Simulation summary

At the PBEsol on r2SCAN+rVV10 geometries level, a free-standing (210) slab of antipolar orthorhombic (Pbca) Hf0.5Zr0.5O2 with 8 cation layers (Miller indices referred to a 10.0 × 5.2 × 5.1 Å cell, alternating Hf and Zr planes, 3 H2O adsorbed per 73 Å² cell on each surface) (remark: not checked against measurements; sensitive to the arrangement of H) shows an absolute difference in E_vac between the top and bottom surfaces of 0.07 eV.